Simulation summary

Crystal & Space group & System & Functional & Remark & Result \\
\hline
hydroxylated α-Al2O3(0001) (15.3 bridging OH/nm²) & - & band of the bend of OH bonded to two Al (the higher in wavenumber of 2 such; one mode per cell) at the reacting site after the step O-H* + Ru(EtCp)2 → O-Ru(EtCp)* + EtCpH, 1.4 nm² cell & rev-vdW-DF2 & not checked against measurements; the product may have lower forms; less sure, as it couples to atoms that were held & infrared intensity (per cell, field normal to the surface) 2.6 km/mol \\
Aurivillius-phase SrBi2Ta2O9 & Cmc21 & Zn on Bi's site & r2SCAN with HSE06 band edges & a further charge may be stable; this method missed its lab check & lowest stable charge -1 e \\
α-quartz SiO2 & P3221 & C on O's site next to Mg on Si's site, in its lowest form at each charge & DD-r2SCAN & the spin is unsure; the supercell may bias an open shell's anisotropy; not checked against measurements & slope of the formation energy with tensile biaxial strain in the (001) plane (charge 0) 78 meV/%; slope of the formation energy with tensile strain under uniaxial stress along [100] (charge 0, minimum over orientations) -78 meV/%; slope of the formation energy with tensile strain under uniaxial stress along [100] (charge 0, maximum over orientations) 130 meV/% \\
Si(100)-2×1 surface saturated with H–Si–Si–OH dimers, all oriented the same way within a row & - & I atom (bonded to Ti; one of 4 alike) of intact adsorbed TiI4, coverage 0.85 per nm² & r2SCAN ΔSCF on r2SCAN+rVV10 geometries & not checked against measurements; the surface is metastable, as it has a lower form; less sure, as electrons probably drifted into a level that the hole pulls down & core-level I 3d5/2 binding-energy shift (relative to I bonded to Ti in gaseous titanium tetraiodide) -2.03 eV; final-state (screening) part of the I 3d5/2 shift (relative to I bonded to Ti in gaseous titanium tetraiodide) -1.22 eV \\
rock-salt MgO:(Sc,N) with 2 Sc_Mg and 2 N_O in 16 formula units & - & lowest arrangement found, stress-free, space group Fmmm & r2SCAN+rVV10 & not checked against measurements & effective coordination number of Sc 5.9; largest displacement of Sc from its ideal site 0.04 Å; largest displacement of N from its ideal site 0.02 Å; largest displacement of O from its ideal site 0.05 Å \\
aqueous cleavage of the Si-O bond of Si(OSiH3)2(O⁻)-OSiH3 (a cluster model of SiO2 in an alkali) by acid hydrolysis with H3O⁺ & - & 3 further explicit waters, etchant at 1 mol/L, associative path & ωB97M-V/SMD//B3LYP-D4 & this method missed its lab check; in ωB97M-V/SMD it lies below a neighboring minimum, so is no barrier from that side & Gibbs energy of the first transition state relative to the separated reactants (Si-O forms, 25 °C) -17.8 kJ/mol; Gibbs energy of the second transition state relative to the separated reactants (H transfer, 25 °C) 6.9 kJ/mol; Gibbs energy of the third transition state relative to the separated reactants (H transfer, 25 °C) 6.4 kJ/mol \\
hydroxylated monoclinic HfO2(-111) slab carrying 2.3 bridging and 2.3 terminal OH groups per square nanometer & - & band of the bend of OH bonded to two Hf (the 2nd highest in wavenumber of 3 such; one mode per cell) at the reacting site before the step O-H* + O-HfCl3* → (O)2HfCl2* + HCl (earlier: HfCl4 binds at O-H and loses Cl as HCl), 1.3 nm² cell & r2SCAN+rVV10 & not checked against measurements & infrared intensity (per cell, field normal to the surface) 18 km/mol \\
the reaction SiHCl3* → SiCl3* + H* on Si-terminated NiSi2(111) precovered with 5.2 CH2CHCH2 per nm² & - & 1.15 nm² cell & r2SCAN+rVV10//rev-vdW-DF2 & the same calculation in rev-vdW-DF2 missed its lab check on clean surfaces' barriers; the surface itself rearranges; the layer has a lower arrangement that the search missed; the search may have missed a lower arrangement of the layer; no saddle was found on the path & energy of the proposed path's top above the adsorbed reactant 1.09 eV \\
amorphous gallium zinc oxide with an atomic Ga:Zn ratio of 1:2 & - & O atom (bonded to 2 Ga and 1 Zn; 3.48 Å from the defect) at interstitial H (charge +1; as a hydroxyl; nearest metals Zn at 2.4 Å, Zn at 2.5 Å, Zn at 2.6 Å, Zn at 3.2 Å and Zn at 3.2 Å) & r²SCAN & not checked against measurements; a learned potential made the glass; without the cell's charged background, about 0.2 eV higher per unit of positive charge; with the core hole its sign may differ & initial-state O 1s binding-energy shift (relative to its element's mean in the defect-free film) -0.02 eV; initial-state O 1s binding-energy shift (relative to the same atom without the defect) -0.02 eV \\
clean bixbyite In2O3(111) surface & - & C atom (bonded to 3 H and N; one of 8 alike) of intact adsorbed Hf(NMe2)4, coverage 0.56 per nm² & PBEsol ΔSCF on r2SCAN+rVV10 geometries & not checked against measurements & core-level C 1s binding-energy shift (relative to C bonded to 3 H and N in gaseous Hf(NMe2)4, a mean over 8 such atoms) -0.09 eV \\
amorphous Si2N2O with NH2, OH and NH surface densities of 1.7, 3.4 and 3.4 nm⁻², respectively & - & etch step (*NH)(*O)Si(OH)2 + H2O(g) + H2O(g) → (*O)Si(OH)3 + *NH2 + H2O(g) (H2O breaking the Si-N back bond, with a second H2O as the proton's relay; once the site has reacted with 1 H2O), at the Si that starts bonded to O at 1.62, O at 1.63, O at 1.66 and N at 1.71 Å, whose 1.71 Å bond breaks, 1.18 nm² cell & r2SCAN+rVV10 & its edge-sharing tetrahedra may be unusually reactive; one patch of a glass that a learned potential made; one site of one small amorphous model; the surface is metastable, as it has a lower form & zero-point correction to the reaction energy (from the separated reactants to the separated products) 0.15 eV \\
substrate-free HfO2 film with a thickness of 6 cation layers, cut parallel to the (001) plane of the polar Pca21 crystal & - & polar axis c, 1×2 cell, with 2 × (OH⁻ added on the positive face and H⁺ added on the negative face), doped with 1 La for Hf and 1 interstitial H per 52 Å² cell, dopants in the outermost cation layer at the polarization's negative face & r2SCAN+rVV10 & not checked against measurements & mean change on doping in the bond vectors of cation layer 1 (counted from the polarization's positive face) 0.00 Å; mean change on doping in the bond vectors of cation layer 2 (counted from the polarization's positive face) 0.01 Å; mean change on doping in the bond vectors of cation layer 3 (counted from the polarization's positive face) 0.02 Å; mean change on doping in the bond vectors of cation layer 4 (counted from the polarization's positive face) 0.05 Å; mean change on doping in the bond vectors of cation layer 5 (counted from the polarization's positive face) 0.17 Å; mean change on doping in the bond vectors of cation layer 6 (counted from the polarization's positive face) 0.32 Å \\